Calculated properties

Within HSE06 hybrid DFT, N_O in rhombohedral LuGaB2O6 [No. 148] (16.7% N) is found to have a cell parameter a of 4.784 angstrom, a unit-cell parameter c of 15.54 angstrom, an average nearest-neighbor distance at the doped site of 1.450 angstrom and a ΔV/V (per-atom volumes) of 2.620 %. In_Ag (site 3 of 3) in monoclinic Ba-Ag-Ga compound Ba6Ag5Ga [No. 12] (1 in 10) was studied in r2SCAN meta-GGA, where its cell parameter a equals 10.09 angstrom, its lattice constant b equals 17.32 angstrom, its unit-cell parameter c equals 5.766 angstrom, its ⟨d⟩ from the doped site to its 14 NNs equals 3.779 angstrom and its ΔV/V (per-atom volumes) equals 1.126 %. Ge_Ga (site 3 of 3) in orthorhombic Ga3AlP3As [No. 25] (1 in 12) was studied in r2SCAN meta-GGA, where its cell parameter a equals 3.908 angstrom, its lattice constant b equals 3.907 angstrom, its unit-cell parameter c equals 11.02 angstrom, its ⟨d⟩ from the doped site to its 4 NNs equals 2.455 angstrom and its ΔV/V (per-atom volumes) equals 0.578 %. Within r2SCAN meta-GGA, Te_Se in a sheet of hafnium diselenide (HfSe2) (1 in 32) is found to have a cell parameter a of 3.782 angstrom, a geometric thickness (center to center of the outermost atoms) of 3.453 angstrom, a ⟨d⟩ from the doped site to its 3 NNs of 2.895 angstrom and a per-atom area change ΔA/A_0 of 0.369 %. Within r2SCAN meta-GGA, Sn_Sb (site 2 of 4) in orthorhombic In2Al3PSb4 [No. 44] (1 in 20) is found to have a cell parameter a of 4.366 angstrom, a lattice constant b of 4.339 angstrom, a unit-cell parameter c of 31.18 angstrom, a ⟨d⟩ from the doped site to its 4 NNs of 2.701 angstrom and a ΔV/V (per-atom volumes) of 0.031 %. V substituting for Nb (next to 2 Mo, 4 Nb and 8 Ti) in Ti5Nb5Mo2 [C2/m] (20% V) was studied in r2SCAN meta-GGA, where its cell parameter a equals 9.584 angstrom, its lattice constant b equals 4.571 angstrom, its unit-cell parameter c equals 9.824 angstrom, its ⟨d⟩ from the doped site to its 14 NNs equals 2.972 angstrom and its ΔV/V (per-atom volumes) equals -2.381 %. Mn_Ti in rhombohedral hafnium niobium titanium carbide Hf2Nb2TiC5 [No. 160] (1 in 4) was studied in r2SCAN meta-GGA, where its cell parameter a equals 3.190 angstrom, its unit-cell parameter c equals 38.96 angstrom, its ⟨d⟩ from the doped site to its 6 NNs equals 2.184 angstrom and its ΔV/V (per-atom volumes) equals -0.508 %. Within r2SCAN meta-GGA, Pd_Co in monoclinic Fe-Co-Pt-Ni compound Fe7Co2PtNi4 [No. 10] (1 in 4) is found to have a cell parameter a of 5.851 angstrom, a lattice constant b of 3.477 angstrom, a unit-cell parameter c of 8.233 angstrom, a ⟨d⟩ from the doped site to its 12 NNs of 2.610 angstrom and a ΔV/V (per-atom volumes) of 1.002 %. rhombohedral barium nickel phosphide Ba2NiP [No. 160] was studied in r2SCAN meta-GGA, where its cell parameter a equals 4.181 angstrom and its unit-cell parameter c equals 26.16 angstrom. Within r2SCAN meta-GGA, Zr5TiZn6 [Cmmm] is found to have a cell parameter a of 4.650 angstrom, a lattice constant b of 13.95 angstrom and a unit-cell parameter c of 6.601 angstrom. Within DFT (PBEsol), orthorhombic Co-Fe compound CoFe [No. 67] is found to have a cell parameter a of 2.775 angstrom, a lattice constant b of 3.971 angstrom, a unit-cell parameter c of 7.919 angstrom, a density of 8.736 g/cc, a ⟨d_NN⟩ of 2.409 angstrom and a minimum atomic pair distance r_min of 2.409 angstrom. Measurements on CoFe (wairauite, Pm-3m) find a density of 8.2 g/cm³. Nb substituting for Ta in beta-Li3TaO4 [C2/c] (1 in 4) was studied in r2SCAN meta-GGA, where its cell parameter a equals 8.476 angstrom, its lattice constant b equals 8.494 angstrom, its unit-cell parameter c equals 9.279 angstrom, its ⟨d⟩ from the doped site to its 6 NNs equals 2.011 angstrom and its ΔV/V (per-atom volumes) equals -0.061 %. Within r2SCAN+rVV10, orthorhombic calcium indium chloride CaInCl3 [No. 63] is found to have a cell parameter a of 4.032 angstrom, a lattice constant b of 13.26 angstrom and a unit-cell parameter c of 10.33 angstrom. Zn_Pd (site 3 of 3) in orthorhombic PtPd5GeSi2 [No. 38] (1 in 20) was studied in r2SCAN meta-GGA, where its cell parameter a equals 3.495 angstrom, its lattice constant b equals 11.38 angstrom, its unit-cell parameter c equals 6.604 angstrom, its ⟨d⟩ from the doped site to its 11 NNs equals 2.732 angstrom and its ΔV/V (per-atom volumes) equals -0.413 %. monoclinic ordered Sr1.25Ca0.75Si [No. 6] was studied in r2SCAN meta-GGA, where its cell parameter a equals 8.113 angstrom, its lattice constant b equals 4.986 angstrom and its unit-cell parameter c equals 9.212 angstrom. SrPd2Al [P63/mmc] was studied in r2SCAN meta-GGA, where its cell parameter a equals 4.346 angstrom and its unit-cell parameter c equals 10.79 angstrom. Within r2SCAN meta-GGA, C_N (next to 4 Hf and 2 Zr) in tetragonal hafnium zirconium niobium nitride Hf2Zr2NbN5 [No. 107] (1 in 25) is found to have a cell parameter a of 3.199 angstrom, a unit-cell parameter c of 22.77 angstrom, a ⟨d⟩ from the doped site to its 6 NNs of 2.261 angstrom and a ΔV/V (per-atom volumes) of 0.317 %. Sn_In in tetragonal Hf-Zr-In-Al compound HfZrInAl [No. 99] (1 in 8) was studied in r2SCAN meta-GGA, where its cell parameter a equals 3.059 angstrom, its unit-cell parameter c equals 8.664 angstrom, its ⟨d⟩ from the doped site to its 12 NNs equals 3.146 angstrom and its ΔV/V (per-atom volumes) equals 0.037 %. Within r2SCAN meta-GGA, Li_Cu in 2H-YCuO2 (1 in 8) is found to have a cell parameter a of 3.525 angstrom, a unit-cell parameter c of 11.37 angstrom, a ⟨d⟩ from the doped site to its 2 NNs of 1.814 angstrom and a ΔV/V (per-atom volumes) of -0.139 %. Within r2SCAN+D3(BJ), Cl_Se (site 3 of 3) in trigonal zirconium tin selenide ZrSn2Se6 [No. 164] (1 in 24) is found to have a cell parameter a of 3.817 angstrom, a unit-cell parameter c of 18.65 angstrom, a ⟨d⟩ from the doped site to its 3 NNs of 2.789 angstrom and a ΔV/V (per-atom volumes) of 0.142 %. Within rVV10, Ca_Te (site 2 of 3) in α-arsenic tritelluride (1 in 18) is found to have a cell parameter a of 14.41 angstrom, a lattice constant b of 4.075 angstrom, a unit-cell parameter c of 10.36 angstrom, a ⟨d⟩ from the doped site to its 5 NNs of 3.180 angstrom and a ΔV/V (per-atom volumes) of -1.082 %. tetragonal Ca-Mg-Ag compound CaMgAg5 [No. 119] was studied in r2SCAN meta-GGA, where its cell parameter a equals 7.164 angstrom and its unit-cell parameter c equals 5.396 angstrom. Within r2SCAN meta-GGA, rhombohedral copper indium telluride (CuInTe2) [No. 160] is found to have a cell parameter a of 4.393 angstrom and a unit-cell parameter c of 21.74 angstrom. Within HSE06 hybrid DFT, monoclinic lithium copper oxide Li5CuO4 [No. 12] is found to have a cell parameter a of 4.604 angstrom, a lattice constant b of 9.147 angstrom and a unit-cell parameter c of 4.589 angstrom. Within r2SCAN meta-GGA, Sr2CaPt7Al2 [C2/m] is found to have a cell parameter a of 9.682 angstrom, a lattice constant b of 5.592 angstrom and a unit-cell parameter c of 8.985 angstrom. Al_In in tetragonal barium copper indium sulfide BaCu2InS4 [No. 121] (1 in 4) was studied in r2SCAN meta-GGA, where its cell parameter a equals 6.500 angstrom, its unit-cell parameter c equals 8.322 angstrom, its ⟨d⟩ from the doped site to its 4 NNs equals 2.272 angstrom and its ΔV/V (per-atom volumes) equals -1.416 %. Pb_In (next to 3 As and 1 Sb) in trigonal In2Al6AsSb7 [No. 156] (1 in 6) was studied in r2SCAN meta-GGA, where its cell parameter a equals 4.395 angstrom, its unit-cell parameter c equals 28.93 angstrom, its ⟨d⟩ from the doped site to its 4 NNs equals 2.878 angstrom and its ΔV/V (per-atom volumes) equals 0.850 %. monoclinic Mn-Pt-Ni compound Mn2PtNi3 [No. 10] was studied in r2SCAN meta-GGA, where its cell parameter a equals 3.734 angstrom, its lattice constant b equals 3.549 angstrom, its unit-cell parameter c equals 5.960 angstrom, its density equals 10.65 g/cc, its ⟨d_NN⟩ equals 2.570 angstrom and its mean Pt–neighbor distance (12 nearest neighbors) equals 2.605 angstrom. W substituting for Zr in C15 ZrCo2 [Fd-3m] (1 in 8) was studied in r2SCAN meta-GGA, where its cell parameter a equals 6.806 angstrom, its ⟨d⟩ from the doped site to its 16 NNs equals 2.806 angstrom and its ΔV/V (per-atom volumes) equals -1.471 %. Within r2SCAN meta-GGA, N_O (site 3 of 6) in monoclinic calcium copper platinum oxide Ca7CuPt2O12 [No. 5] (1 in 24) is found to have a cell parameter a of 9.127 angstrom, a lattice constant b of 9.293 angstrom, a unit-cell parameter c of 6.524 angstrom, an average nearest-neighbor distance at the doped site of 1.945 angstrom and a ΔV/V (per-atom volumes) of 0.176 %. Within DFT (PBEsol), monoclinic potassium gold chloride KAuCl2 [No. 12] is found to have a cell parameter a of 8.676 angstrom, a lattice constant b of 4.921 angstrom, a unit-cell parameter c of 7.527 angstrom, a density of 3.388 g/cc, a ⟨d_NN⟩ of 2.473 angstrom and a ∠(a, c) of the conventional cell of 110.5 degrees. Mn substituting for Mo in α-MoO3 [Pnma] (25% Mn) was studied in r2SCAN+rVV10, where its cell parameter a equals 13.40 angstrom, its lattice constant b equals 3.644 angstrom, its unit-cell parameter c equals 3.953 angstrom, its ⟨d⟩ from the doped site to its 4 NNs equals 1.730 angstrom and its ΔV/V (per-atom volumes) equals -2.437 %.